{"compound": "triclinic Cu₆OF₁₁", "space_group": "P1", "method": "r2SCAN shifted to the HSE06 gap", "refractive index n (λ → ∞)": 2.01, "optical dielectric constant": 4.03, "real refractive index (589 nm)": 2.43, "static electronic birefringence": 0.065, "optical birefringence at 589 nm": 0.251, "threshold energy for direct absorption of 1 per micrometer [eV]": 2.17}
{"compound": "trigonal Ca(OH)Cl", "space_group": "P3m1", "method": "r2SCAN+rVV10 shifted to the HSE06 gap", "refractive index n (λ → ∞)": 1.67, "optical dielectric constant": 2.80, "real refractive index (589 nm)": 1.69, "static electronic birefringence": 0.019, "optical birefringence at 589 nm": 0.021, "Abbe number V_d": 51}
{"compound": "triclinic SrAg(HF₂)F₄", "space_group": "P1̄", "method": "r2SCAN shifted to the HSE06 gap", "refractive index n (λ → ∞)": 1.62, "optical dielectric constant": 2.64, "real refractive index (589 nm)": 1.66, "static electronic birefringence": 0.311, "optical birefringence at 589 nm": 0.354, "Abbe number V_d": 25}
{"compound": "PbSe", "space_group": "P63/mmc", "method": "r2SCAN+rVV10 shifted to the HSE06 gap", "refractive index n (λ → ∞)": 3.21, "optical dielectric constant": 10.3, "real refractive index (589 nm)": 4.18, "static electronic birefringence": 0.667, "optical birefringence at 589 nm": 1.645, "threshold energy for direct absorption of 1 per micrometer [eV]": 1.63, "experimental value": "PbSe (Fm-3m): refractive index = 4.7 (long-wavelength index), electronic permittivity = 25.2 (298 K)"}
{"compound": "triclinic C₃₆H₂₆Cl₂N₂O₈", "space_group": "P1̄", "method": "r2SCAN+rVV10 shifted to the HSE06 gap", "refractive index n (λ → ∞)": 1.92, "optical dielectric constant": 3.67, "real refractive index (589 nm)": 2.06, "static electronic birefringence": 0.655, "optical birefringence at 589 nm": 0.919, "threshold energy for direct absorption of 1 per micrometer [eV]": 2.92}
{"compound": "orthorhombic TbCoO₃", "method": "r2SCAN+U shifted to the HSE06 gap", "refractive index n (λ → ∞)": 2.35, "optical dielectric constant": 5.53, "real refractive index (589 nm)": 2.48, "static electronic birefringence": 0.045, "optical birefringence at 589 nm": 0.056, "Abbe number V_d": 12}
{"compound": "orthorhombic Tl₂RuBrCl₅", "space_group": "Fmm2", "method": "r2SCAN+rVV10 shifted to the HSE06 gap", "refractive index n (λ → ∞)": 2.30, "optical dielectric constant": 5.27, "real refractive index (589 nm)": 2.62, "static electronic birefringence": 0.129, "optical birefringence at 589 nm": 0.449, "threshold energy for direct absorption of 1 per micrometer [eV]": 1.52}
{"compound": "rhombohedral KLi₂BiCl₆", "space_group": "R3̄", "method": "r2SCAN shifted to the HSE06 gap + SOC", "refractive index n (λ → ∞)": 1.81, "optical dielectric constant": 3.27, "real refractive index (589 nm)": 1.87, "static electronic birefringence": 0.056, "optical birefringence at 589 nm": 0.064, "Abbe number V_d": 16}
{"compound": "monoclinic K₃CeCd₂O₆", "space_group": "C2/m", "method": "r2SCAN shifted to the HSE06 gap", "refractive index n (λ → ∞)": 3.07, "optical dielectric constant": 9.42, "static electronic birefringence": 2.229, "optical birefringence at 589 nm": 1.457, "threshold energy for direct absorption of 1 per micrometer [eV]": 0.71, "theoretical optical absorption onset relative to E_g [eV]": 0.00}
{"compound": "Na2MgUS4", "space_group": "P2/m", "method": "r2SCAN shifted to the HSE06 gap", "refractive index n (λ → ∞)": 2.18, "optical dielectric constant": 4.74, "real refractive index (589 nm)": 2.30, "static electronic birefringence": 0.213, "optical birefringence at 589 nm": 0.339, "threshold energy for direct absorption of 1 per micrometer [eV]": 2.71}
{"compound": "NdSm3Cu2O8", "space_group": "P4mm", "method": "r2SCAN shifted to the HSE06 gap", "refractive index n (λ → ∞)": 2.24, "optical dielectric constant": 5.02, "real refractive index (589 nm)": 2.40, "static electronic birefringence": 0.433, "optical birefringence at 589 nm": 0.623, "threshold energy for direct absorption of 1 per micrometer [eV]": 3.22}
{"compound": "orthorhombic AgSO₄", "space_group": "Pnma", "method": "r2SCAN shifted to the HSE06 gap", "refractive index n (λ → ∞)": 2.43, "optical dielectric constant": 5.89, "real refractive index (589 nm)": 4.07, "static electronic birefringence": 0.321, "optical birefringence at 589 nm": 1.490, "threshold energy for direct absorption of 1 per micrometer [eV]": 1.81}
{"compound": "tetragonal Cs₂CuCl₅", "space_group": "I4mm", "method": "r2SCAN+rVV10 shifted to the HSE06 gap", "refractive index n (λ → ∞)": 2.36, "optical dielectric constant": 5.57, "real refractive index (589 nm)": 1.03, "static electronic birefringence": 0.520, "optical birefringence at 589 nm": 0.411, "threshold energy for direct absorption of 1 per micrometer [eV]": 1.34}
{"compound": "hexagonal CsRb₄CuP₂", "space_group": "P6₃/mmc", "method": "r2SCAN+rVV10 shifted to the HSE06 gap", "refractive index n (λ → ∞)": 2.41, "optical dielectric constant": 5.82, "real refractive index (589 nm)": 3.23, "static electronic birefringence": 0.362, "optical birefringence at 589 nm": 0.720, "threshold energy for direct absorption of 1 per micrometer [eV]": 1.54}
{"compound": "monoclinic C₆H₆CuN₂O₄", "space_group": "C2/c", "method": "r2SCAN+rVV10 shifted to the HSE06 gap", "refractive index n (λ → ∞)": 1.73, "optical dielectric constant": 2.99, "real refractive index (589 nm)": 1.76, "static electronic birefringence": 0.169, "optical birefringence at 589 nm": 0.179, "Abbe number V_d": 29}
{"compound": "cubic TlUO₃", "space_group": "Pm3̄m", "method": "r2SCAN+U shifted to the HSE06 gap", "refractive index n (λ → ∞)": 2.28, "optical dielectric constant": 5.21, "real refractive index (589 nm)": 2.35, "Abbe number V_d": 25, "threshold energy for direct absorption of 1 per micrometer [eV]": 4.69, "theoretical optical absorption onset relative to E_g [eV]": 1.10}